{"compound": "EuIrGe2 (europium iridium germanide)", "space_group": "Cmcm", "method": "r²SCAN", "incompressibility [GPa]": 100}
{"compound": "Na2CdF4 (sodium cadmium fluoride)", "space_group": "Cmmm", "method": "r²SCAN", "ΔH_f [eV/atom]": -2.7}
{"compound": "Cu2MnGaTe4", "space_group": "I-42m", "method": "HSE06", "average volume per atom [Å3/atom]": 28}
{"compound": "K2W4O13", "space_group": "P-1", "method": "HSE06", "calculated minimum direct band gap [eV]": 3.83}
{"compound": "Li4MgCo3O8 (lithium magnesium cobalt oxide)", "space_group": "R-3m", "method": "r2SCAN+U", "ΔH_f [eV/atom]": -1.8}
{"compound": "CsLuS2 (cesium lutetium sulfide)", "space_group": "P63/mmc", "method": "HSE06", "ΔH_f [eV/atom]": -2.0}
{"compound": "calcite-type sodium nitrate", "method": "PBE", "G-modulus [GPa]": 12.8, "E [GPa]": 33, "experiment": "shear modulus = 12 GPa (nitratine, single crystal, 298 K, isotropic average)"}
{"compound": "V4B3C2", "space_group": "Cmcm", "method": "PBE", "magnetic moment per atom [μ_B/atom]": 0.0}